Calculated properties

With r²SCAN, we obtain for ZnTiN2 [I-42d] (remark: signs depend on the cell's orientation) an electronic part of the linear electro-optic coefficient r63 of -3.55 pm/V and an electronic part of the linear electro-optic coefficient r41 of -3.31 pm/V.

With r2SCAN and r2SCAN+rVV10, we obtain for ε-InSe [P-6m2] (remark: signs depend on the cell's orientation) an electronic part of the linear electro-optic coefficient r22 of 2.89 pm/V.

With r²SCAN, we obtain for BaBe(PO₄)F [Cc] (remark: signs depend on the cell's orientation) an electronic part of the linear electro-optic coefficient r33 of -0.57 pm/V, an electronic part of the linear electro-optic coefficient r53 of 0.46 pm/V, an electronic part of the linear electro-optic coefficient r23 of 0.34 pm/V, an electronic part of the linear electro-optic coefficient r62 of -0.65 pm/V, an electronic part of the linear electro-optic coefficient r21 of -0.65 pm/V and an electronic part of the linear electro-optic coefficient r31 of 0.46 pm/V.

Calculations on MgHgS₂ [I4̄2d] with r²SCAN (remark: signs depend on the cell's orientation) yield an electronic part of the linear electro-optic coefficient r63 of -2.75 pm/V and an electronic part of the linear electro-optic coefficient r41 of -2.71 pm/V.

Calculations on MgGa2Te2Se2 [C2] with r2SCAN and r2SCAN+rVV10 (remark: signs depend on the cell's orientation) yield an electronic part of the linear electro-optic coefficient r12 of 3.94 pm/V, an electronic part of the linear electro-optic coefficient r43 of -3.38 pm/V, an electronic part of the linear electro-optic coefficient r61 of 3.95 pm/V, an electronic part of the linear electro-optic coefficient r32 of -3.48 pm/V, an electronic part of the linear electro-optic coefficient r52 of 0.64 pm/V and an electronic part of the linear electro-optic coefficient r41 of 0.68 pm/V.

With r2SCAN and r2SCAN+rVV10, we obtain for Al₂SnTe [I4̄2d] (remark: signs depend on the cell's orientation) an electronic part of the linear electro-optic coefficient r63 of 3.27 pm/V and an electronic part of the linear electro-optic coefficient r41 of 3.19 pm/V.

Calculations on NaLi₃(NH₂)₄ [I4̄] with r²SCAN (remark: signs depend on the cell's orientation) yield an electronic part of the linear electro-optic coefficient r41 of -0.11 pm/V, an electronic part of the linear electro-optic coefficient r51 of -0.06 pm/V, an electronic part of the linear electro-optic coefficient r13 of -0.06 pm/V and an electronic part of the linear electro-optic coefficient r63 of -0.11 pm/V.

Calculations on MgBe₂Te₃ [Cc] with r2SCAN and r2SCAN+rVV10 (remark: signs depend on the cell's orientation) yield an electronic part of the linear electro-optic coefficient r23 of -0.57 pm/V, an electronic part of the linear electro-optic coefficient r62 of 0.80 pm/V, an electronic part of the linear electro-optic coefficient r21 of 0.80 pm/V, an electronic part of the linear electro-optic coefficient r13 of -0.57 pm/V, an electronic part of the linear electro-optic coefficient r11 of -0.86 pm/V and an electronic part of the linear electro-optic coefficient r51 of -0.57 pm/V.

With r2SCAN and r2SCAN+rVV10, we obtain for Zr₂Se₃S₃ [Pm] (remark: signs depend on the cell's orientation) an electronic part of the linear electro-optic coefficient r11 of 2.95 pm/V, an electronic part of the linear electro-optic coefficient r51 of -0.60 pm/V, an electronic part of the linear electro-optic coefficient r13 of -0.35 pm/V, an electronic part of the linear electro-optic coefficient r31 of -0.58 pm/V, an electronic part of the linear electro-optic coefficient r33 of -0.75 pm/V and an electronic part of the linear electro-optic coefficient r53 of -0.38 pm/V.

With r2SCAN and r2SCAN+rVV10, we obtain for Ba(OH)₂·H₂O [Pmc2₁] (remark: signs depend on the cell's orientation) an electronic part of the linear electro-optic coefficient r42 of -0.43 pm/V, an electronic part of the linear electro-optic coefficient r51 of -0.15 pm/V, an electronic part of the linear electro-optic coefficient r23 of -0.41 pm/V, an electronic part of the linear electro-optic coefficient r33 of -0.21 pm/V and an electronic part of the linear electro-optic coefficient r13 of -0.14 pm/V.

With r2SCAN and r2SCAN+rVV10, we obtain for ScInS3 [Cmc21] (remark: signs depend on the cell's orientation) an electronic part of the linear electro-optic coefficient r33 of 1.41 pm/V, an electronic part of the linear electro-optic coefficient r23 of -0.65 pm/V, an electronic part of the linear electro-optic coefficient r51 of -1.52 pm/V, an electronic part of the linear electro-optic coefficient r13 of -1.61 pm/V and an electronic part of the linear electro-optic coefficient r42 of -0.47 pm/V.

With r²SCAN, we obtain for La₃Bi₅O₁₂ [I4̄3m] (remark: signs depend on the cell's orientation) an electronic part of the linear electro-optic coefficient r41 of -0.73 pm/V.

With r²SCAN, we obtain for Ba₄CaCu₂O₆(CO₃) [Amm2] (remark: Its Cu is formally divalent, but has no moment here. Opposed spins weren't tried, and may lie lower and have a far wider gap, so this state and its values may be false; signs depend on the cell's orientation) an electronic part of the linear electro-optic coefficient r13 of 1.49 pm/V, an electronic part of the linear electro-optic coefficient r51 of 1.33 pm/V, an electronic part of the linear electro-optic coefficient r33 of 0.68 pm/V, an electronic part of the linear electro-optic coefficient r42 of -0.17 pm/V and an electronic part of the linear electro-optic coefficient r23 of -0.17 pm/V.

With r²SCAN, we obtain for CdAl₄As₄Se [R3m] (remark: signs depend on the cell's orientation) an electronic part of the linear electro-optic coefficient r33 of -2.29 pm/V, an electronic part of the linear electro-optic coefficient r22 of 1.48 pm/V, an electronic part of the linear electro-optic coefficient r51 of 1.10 pm/V and an electronic part of the linear electro-optic coefficient r13 of 1.14 pm/V.

With r2SCAN and r2SCAN+rVV10, we obtain for Ba₃Sr₃As₄P₂ [P6̄2m] (remark: signs depend on the cell's orientation) an electronic part of the linear electro-optic coefficient r11 of 1.32 pm/V.

With r2SCAN and r2SCAN+rVV10, we obtain for ZnInAlSe₄ [I4̄] (remark: signs depend on the cell's orientation) an electronic part of the linear electro-optic coefficient r63 of -2.69 pm/V, an electronic part of the linear electro-optic coefficient r41 of -2.72 pm/V, an electronic part of the linear electro-optic coefficient r51 of 0.46 pm/V and an electronic part of the linear electro-optic coefficient r13 of 0.46 pm/V.